Formula  Space group  System  Functional  Electron affinity [eV]
Si2CGe  Pmn21  (100) surface, 10.1 Å film  PBE  4.55